Relaxed structures from a DFT study of the reaction O-SnI3* + H2O → O-SnI2(OH)* + HI (co-reactant's ligand exchange; following O-H* + SnI4 → O-SnI3* + HI; the grafted Sn is bonded to one O and one OH of the surface) on hydroxylated rutile SnO2(110), with 4.7 terminal OH and 4.7 bridging OH per nm²

They can include metastable forms, forms that only their symmetry keeps from distorting, and reference structures, such as a clean host or a free molecule. Many lattices were held, and may come from another functional. Learned potentials proposed many of the starting structures, and made any amorphous part.

A slab (24 H, 2 I, 109 O and 49 Sn atoms), relaxed in r2SCAN+rVV10 with the first 90 atoms held:
184
Lattice="11.7086 0 0 4.0184 10.9974 0 0 0 30" pbc="T T F"
H 0.828 0.143 6.003
H 3.453 1.976 6.006
H 6.062 3.806 6
H 8.692 5.643 6.003
H 11.317 7.475 6.007
H 13.927 9.304 6.001
O 2.922 1.295 6.444
O 5.537 3.125 6.444
O 8.164 4.962 6.444
O 10.786 6.794 6.445
O 13.402 8.622 6.445
O 4.319 10.459 6.444
H 6.565 1.755 6.693
H 9.187 3.588 6.692
H 11.807 5.422 6.694
H 2.718 7.256 6.695
H 5.341 9.089 6.694
H 7.963 10.921 6.693
O 7.095 1.01 7.107
O 9.716 2.843 7.107
O 12.337 4.676 7.109
O 3.249 6.51 7.108
O 5.871 8.343 7.108
O 8.492 10.176 7.108
O 9.669 0.12 8.24
O 12.29 1.953 8.241
O 3.202 3.786 8.242
O 5.824 5.618 8.24
O 8.445 7.452 8.241
O 11.066 9.284 8.242
Sn 2.659 1.777 8.392
Sn 5.279 3.61 8.392
Sn 7.901 5.443 8.391
Sn 10.522 7.275 8.392
Sn 13.143 9.109 8.392
Sn 4.056 10.942 8.392
Sn 8.5 1.793 8.464
Sn 11.122 3.626 8.466
Sn 2.034 5.459 8.466
Sn 4.655 7.292 8.465
Sn 7.277 9.125 8.466
Sn 9.898 10.958 8.466
O 4.719 1.633 8.638
O 7.339 3.466 8.635
O 9.961 5.299 8.638
O 12.582 7.132 8.638
O 3.494 8.965 8.635
O 6.116 10.798 8.637
O 7.262 0.776 9.745
O 9.883 2.609 9.745
O 12.504 4.442 9.746
O 3.417 6.274 9.746
O 6.038 8.107 9.745
O 8.659 9.94 9.746
O 11.658 0.071 10.449
O 2.571 1.904 10.45
O 5.192 3.738 10.449
O 7.813 5.57 10.449
O 10.434 7.403 10.45
O 13.056 9.236 10.45
Sn 1.314 0.911 11.747
O 5.114 1.058 11.712
Sn 3.936 2.744 11.747
O 7.735 2.891 11.712
Sn 6.556 4.577 11.747
O 10.356 4.724 11.713
Sn 9.178 6.41 11.747
O 12.977 6.557 11.713
Sn 11.799 8.243 11.747
O 3.89 8.39 11.713
Sn 14.42 10.076 11.748
O 6.511 10.223 11.714
Sn 7.173 0.904 11.802
Sn 9.794 2.737 11.802
Sn 12.415 4.57 11.802
Sn 3.328 6.403 11.802
Sn 5.949 8.236 11.802
Sn 8.57 10.069 11.802
O 9.226 0.759 11.857
O 11.847 2.592 11.857
O 2.76 4.425 11.858
O 5.381 6.258 11.858
O 8.002 8.091 11.858
O 10.623 9.924 11.857
O 2.657 1.782 13.054
O 5.278 3.615 13.054
O 7.899 5.448 13.054
O 10.52 7.28 13.054
O 13.141 9.114 13.054
O 4.054 10.947 13.054
O 3.279 6.476 13.846
O 7.124 0.973 13.855
O 9.746 2.806 13.855
O 12.362 4.636 13.851
O 5.905 8.309 13.852
O 8.521 10.138 13.856
O 3.176 3.826 15.047
O 5.801 5.663 15.049
Sn 11.697 0.018 15.107
O 9.644 0.161 15.059
Sn 2.611 1.847 15.105
O 12.265 1.997 15.056
Sn 5.232 3.682 15.104
Sn 7.854 5.516 15.107
Sn 13.708 5.505 15.147
Sn 10.475 7.348 15.112
O 8.421 7.495 15.059
Sn 13.093 9.18 15.11
O 11.04 9.324 15.055
Sn 5.845 0.009 15.17
O 4.669 1.695 15.198
Sn 8.468 1.844 15.169
O 7.29 3.529 15.198
Sn 11.088 3.677 15.169
O 9.913 5.363 15.197
O 12.534 7.192 15.199
Sn 4.628 7.346 15.154
O 3.444 9.027 15.199
Sn 7.244 9.175 15.171
O 6.064 10.859 15.197
O 3.365 6.345 16.44
O 7.216 0.84 16.467
O 9.836 2.687 16.469
O 12.452 4.533 16.47
O 5.98 8.185 16.472
O 8.605 10.01 16.474
O 11.619 0.131 17.17
O 2.526 1.961 17.165
O 5.147 3.804 17.16
O 7.782 5.636 17.168
O 10.406 7.462 17.184
O 13.008 9.291 17.175
O 5.071 1.108 18.273
O 7.689 2.941 18.27
O 10.324 4.787 18.304
O 3.82 8.426 18.309
O 6.455 10.268 18.309
Sn 3.915 2.776 18.446
Sn 6.539 4.61 18.447
O 12.968 6.626 18.362
Sn 1.287 0.959 18.458
Sn 7.134 0.96 18.53
Sn 9.747 2.812 18.535
Sn 12.379 4.635 18.537
Sn 3.305 6.441 18.48
Sn 9.152 6.456 18.466
Sn 5.894 8.291 18.543
Sn 11.777 8.29 18.481
Sn 8.518 10.135 18.542
Sn 14.388 10.124 18.451
O 2.741 4.448 18.634
O 5.372 6.282 18.63
O 9.213 0.813 18.658
O 11.827 2.632 18.688
O 7.975 8.125 18.706
O 10.586 9.954 18.674
O 2.692 1.745 19.813
O 5.314 3.566 19.801
O 7.931 5.403 19.815
O 10.562 7.235 19.835
O 13.111 9.197 19.792
O 4.084 10.913 19.818
H 3.222 1.003 20.241
H 5.845 2.825 20.228
H 8.461 4.655 20.239
H 4.622 10.174 20.226
H 11.095 6.494 20.253
O 6.869 1.451 20.481
O 9.463 3.293 20.485
O 12.18 5.136 20.495
O 3.302 6.599 20.528
O 5.539 8.68 20.487
O 8.278 10.659 20.49
H 13.505 8.898 20.684
H 6.315 0.783 20.913
H 8.916 2.618 20.916
H 2.538 6.145 20.925
H 11.712 4.445 20.986
H 7.784 9.993 20.99
Sn 4.463 7.835 21.912
O 14.317 8.649 21.987
H 14.305 9.378 22.622
I 5.265 5.541 23.067
I 5.387 9.69 23.749

A slab (24 H, 2 I, 109 O and 49 Sn atoms), relaxed in r2SCAN+rVV10 with the first 90 atoms held:
184
Lattice="11.7086 0 0 4.0184 10.9974 0 0 0 30" pbc="T T F"
H 0.828 0.143 6.003
H 3.453 1.976 6.006
H 6.062 3.806 6
H 8.692 5.643 6.003
H 11.317 7.475 6.007
H 13.927 9.304 6.001
O 2.922 1.295 6.444
O 5.537 3.125 6.444
O 8.164 4.962 6.444
O 10.786 6.794 6.445
O 13.402 8.622 6.445
O 4.319 10.459 6.444
H 6.565 1.755 6.693
H 9.187 3.588 6.692
H 11.807 5.422 6.694
H 2.718 7.256 6.695
H 5.341 9.089 6.694
H 7.963 10.921 6.693
O 7.095 1.01 7.107
O 9.716 2.843 7.107
O 12.337 4.676 7.109
O 3.249 6.51 7.108
O 5.871 8.343 7.108
O 8.492 10.176 7.108
O 9.669 0.12 8.24
O 12.29 1.953 8.241
O 3.202 3.786 8.242
O 5.824 5.618 8.24
O 8.445 7.452 8.241
O 11.066 9.284 8.242
Sn 2.659 1.777 8.392
Sn 5.279 3.61 8.392
Sn 7.901 5.443 8.391
Sn 10.522 7.275 8.392
Sn 13.143 9.109 8.392
Sn 4.056 10.942 8.392
Sn 8.5 1.793 8.464
Sn 11.122 3.626 8.466
Sn 2.034 5.459 8.466
Sn 4.655 7.292 8.465
Sn 7.277 9.125 8.466
Sn 9.898 10.958 8.466
O 4.719 1.633 8.638
O 7.339 3.466 8.635
O 9.961 5.299 8.638
O 12.582 7.132 8.638
O 3.494 8.965 8.635
O 6.116 10.798 8.637
O 7.262 0.776 9.745
O 9.883 2.609 9.745
O 12.504 4.442 9.746
O 3.417 6.274 9.746
O 6.038 8.107 9.745
O 8.659 9.94 9.746
O 11.658 0.071 10.449
O 2.571 1.904 10.45
O 5.192 3.738 10.449
O 7.813 5.57 10.449
O 10.434 7.403 10.45
O 13.056 9.236 10.45
Sn 1.314 0.911 11.747
O 5.114 1.058 11.712
Sn 3.936 2.744 11.747
O 7.735 2.891 11.712
Sn 6.556 4.577 11.747
O 10.356 4.724 11.713
Sn 9.178 6.41 11.747
O 12.977 6.557 11.713
Sn 11.799 8.243 11.747
O 3.89 8.39 11.713
Sn 14.42 10.076 11.748
O 6.511 10.223 11.714
Sn 7.173 0.904 11.802
Sn 9.794 2.737 11.802
Sn 12.415 4.57 11.802
Sn 3.328 6.403 11.802
Sn 5.949 8.236 11.802
Sn 8.57 10.069 11.802
O 9.226 0.759 11.857
O 11.847 2.592 11.857
O 2.76 4.425 11.858
O 5.381 6.258 11.858
O 8.002 8.091 11.858
O 10.623 9.924 11.857
O 2.657 1.782 13.054
O 5.278 3.615 13.054
O 7.899 5.448 13.054
O 10.52 7.28 13.054
O 13.141 9.114 13.054
O 4.054 10.947 13.054
O 3.272 6.478 13.85
O 7.121 0.977 13.854
O 9.745 2.812 13.855
O 12.36 4.643 13.856
O 5.898 8.313 13.851
O 8.52 10.145 13.853
O 3.172 3.83 15.043
O 5.795 5.666 15.043
O 8.418 7.497 15.05
O 11.038 9.328 15.05
Sn 11.694 0.022 15.105
O 9.641 0.165 15.052
Sn 2.608 1.852 15.108
O 12.264 2.002 15.051
Sn 5.227 3.687 15.106
Sn 7.848 5.519 15.108
Sn 10.471 7.35 15.108
Sn 13.09 9.185 15.108
Sn 5.844 0.013 15.17
O 4.666 1.699 15.202
Sn 8.466 1.848 15.165
O 7.286 3.533 15.202
Sn 11.087 3.681 15.175
O 9.908 5.364 15.202
Sn 13.706 5.509 15.16
O 12.531 7.197 15.208
Sn 4.619 7.346 15.155
O 3.441 9.031 15.2
Sn 7.244 9.18 15.163
O 6.064 10.864 15.201
O 7.216 0.846 16.464
O 9.836 2.68 16.47
O 12.454 4.532 16.482
O 3.366 6.341 16.456
O 5.984 8.181 16.458
O 8.609 10.006 16.469
O 11.61 0.15 17.166
O 2.511 1.992 17.171
O 5.129 3.824 17.164
O 7.757 5.649 17.171
O 10.389 7.468 17.173
O 12.997 9.309 17.174
O 5.06 1.114 18.255
O 7.687 2.951 18.269
O 10.305 4.79 18.283
O 3.815 8.444 18.254
O 6.46 10.29 18.278
O 12.955 6.634 18.353
Sn 14.384 10.134 18.445
Sn 1.28 0.966 18.461
Sn 7.119 0.975 18.525
Sn 3.905 2.789 18.455
Sn 9.742 2.814 18.534
Sn 6.523 4.617 18.457
Sn 12.365 4.646 18.55
Sn 3.296 6.469 18.507
Sn 9.138 6.461 18.462
Sn 5.89 8.317 18.51
Sn 11.758 8.294 18.461
Sn 8.517 10.141 18.537
O 9.198 0.806 18.679
O 11.82 2.638 18.691
O 2.739 4.476 18.701
O 5.36 6.3 18.679
O 7.967 8.135 18.692
O 10.594 9.964 18.673
O 2.688 1.74 19.817
O 5.32 3.545 19.794
O 7.918 5.413 19.82
O 10.544 7.249 19.821
O 13.138 9.132 19.824
O 4.075 10.907 19.809
H 3.215 0.998 20.246
H 5.853 2.796 20.214
H 8.449 4.673 20.248
H 11.07 6.501 20.247
H 4.592 10.146 20.221
H 13.627 8.461 20.349
O 5.515 8.741 20.434
O 6.842 1.453 20.476
O 9.476 3.303 20.484
O 12.086 5.134 20.494
O 3.175 6.931 20.539
O 8.307 10.665 20.482
H 6.279 0.779 20.891
H 8.971 2.612 20.938
H 11.562 4.451 20.94
H 2.736 6.2 21.009
H 7.944 9.95 21.03
Sn 4.983 7.513 21.884
O 4.912 5.549 22.015
H 5.635 5.247 22.581
I 7.449 7.775 23.117
I 14.915 8.873 23.383
